1. O(2×2)/Ru(0001) surface with hcp-site O at 1/4 ML coverage, surface Ru atom (bonded to 9 Ru, and to N of the adsorbate; 1.1 Å below the adsorbate-free surface's top heavy atom) beside the adsorbed product of the step Ti(NMe2)4 → Ti(NMe2)3* + NMe2*, θ = 0.99 nm⁻²: r²SCAN ΔSCF on r²SCAN+rVV10 geometries (remark: its lab check passed, but had no case like this; the product may have lower forms) core-level Ru 3d5/2 binding energy (from the Fermi level, calibrated to one measured line) 280.01 eV, core-level Ru 3d5/2 binding-energy shift (relative to the substrate's own line) 0.01 eV, initial-state part of the Ru 3d5/2 shift (relative to the substrate's own line) 0.01 eV, final-state (screening) part of the Ru 3d5/2 shift (relative to the substrate's own line) 0.00 eV